First-principles data

crystal  system  method  remark  lower bound on the wavenumber of the unstable (imaginary) mode at the TS [cm-1]
amorphous SiO2 with 4.1 Si-CH3 per nm²  etch step (*O)3Si(CH3) + HF(g) + H2O(g) → (*O)3SiF + CH4(g) + H2O(g) (HF replacing CH3, with H2O as the proton's relay), at the Si that starts bonded to O at 1.61, O at 1.64, O at 1.66 and C at 1.84 Å, whose 1.84 Å bond breaks, 1.45 nm² cell  r²SCAN+rVV10  one patch of a glass that a learned potential made; one site of one small amorphous model  625